Simulation summary

According to PET-OMat-S (machine-learned potential), PdNi5C2 (space group C2, no. 5) has a S-wave velocity of the polycrystalline material of 2.619 km s⁻¹ and a Debye temperature from elastic constants of 401.6 K.
According to DFT (PBEsol), the Bi2OSF2(110) surface (space group Pmc2_1, no. 26) (slab thickness = 3.4 Å) has a calculated bandgap of 2.02 eV.
According to HSE06 hybrid DFT, the CuYSrS3(010) surface (space group P2_1/m, no. 11) (slab thickness = 7.7 Å) has an ionization potential of 5.47 eV.
At the SevenNet-l3i5 (machine-learned potential) level, MgPdF4 (space group Cmmm) (remark: doubtful: it relaxed to a cell whose proportions differ from the given one's by over 8%) shows a lowest optical phonon frequency at Γ (imaginary shown as negative) of 42.23 1/cm.
According to DFT (PBEsol), the ZnEuSbF(100) surface (space group P4/nmm, no. 129) (slab thickness = 8.5 Å) has an electron affinity (EA) of 2.84 eV.
According to r2SCAN meta-GGA, substitutional cadmium on the calcium site (Cd_Ca) in Ga2CaO4 (space group Fd-3m, no. 227) (substituted fraction x = 1/4) has a unit cell dimension a of 8.670 Å, an average bond length at the dopant site (4 nearest neighbors) of 2.138 Å and a change in cell volume per atom of -0.635 %.
At the r2SCAN meta-GGA level, the AlCu2Zr5(100) surface (space group I4/mmm, no. 139) (slab thickness = 6.4 Å) shows a surface energy γ of 1.71 J/m².
According to r2SCAN meta-GGA, a (001) film of RbNaCdO2 (about 7 Å thick (on the ordered crystal's own axes)) has an electron affinity (EA) of 2.11 eV.
At the r2SCAN meta-GGA level, Al3AgP2Te2 (space group P-4m2, no. 115) shows a reciprocal of the direction-averaged inverse hole effective mass of 0.644 m_0.
According to MACE-MPA-0 (machine-learned potential), Ca2Ir2GaSi (space group P4mm) has a polycrystalline shear modulus in the Voigt-Reuss-Hill approximation of 39.32 GPa, an E_Hill of 100.3 GPa, a stiffness matrix element C11 of 152.1 GPa, a stiffness matrix element C12 of 57.03 GPa, a stiffness matrix element C13 of 45.80 GPa and a stiffness matrix element C33 of 92.11 GPa.
At the SevenNet-l3i5 (machine-learned potential) level, substitutional yttrium on the strontium site (Y_Sr) in Cu2Ca2Sr (space group P4/mbm, no. 127) (substituted fraction x = 1/6) shows a substitution energy of -0.02 eV.
According to r2SCAN meta-GGA, a neutral native phosphorus interstitial (P_i) in In3PAsSb (space group P-4m2, no. 115) (24-site supercell, all Δμ = 0 relative to the elemental phases) has a formation energy E_f of 2.22 eV.
At the DFT-LDA level, a (010) slab of Sn2Pb3Se5 (~9 Å thick ({100} of the parent cubic lattice), outermost Sn replaced by Ge) shows an electron affinity (EA) of 4.17 eV.
At the HSE06 hybrid DFT level, the (110) surface of RuIr2NiAl4 (space group P4mm) (4.2 Å film) (remark: doubtful: it includes the strain energy of another functional's geometry) shows a surface energy γ of 2.44 J/m².
According to rVV10, neutral hydrogen at an interstitial site (H_i) in Ga4Se3S (space group Pmn2_1, no. 31) (32-site supercell, all Δμ = 0 relative to the elemental phases) has a formation energy E_f of 1.33 eV.
According to DFT (PBEsol), the NiCoSi(110) surface (space group Pnma, no. 62) (slab thickness = 4.4 Å) has a WF of 4.89 eV.